crystal & case & method & maximum force opposing ejection of the Ge atom [eV/Å] & vertical distance risen by Ge at the point of strongest force [angstrom] & off-normal flight angle at the point of Ge escape [deg] & parallel kinetic energy E∥ of Ge on clearing the surface [eV] & kinetic energy of the substrate when Ge clears the surface [eV] & largest displacement of any substrate atom when the germanium atom breaks free of the surface [angstrom] \\
\hline
bare Ge(111), with adatoms and rest atoms (2×2) & recoil ejection of Ge from the surface, kick along the outward normal to the Ge atom, which has 4 Ge-Ge bonds to the surface and is outermost, 1.66 nm² cell at 0 K, one trajectory after a recoil of 5.939 eV & r2SCAN molecular dynamics & 2.82 & 0.83 & 1 & 0.00 & 0.59 & 0.71 \\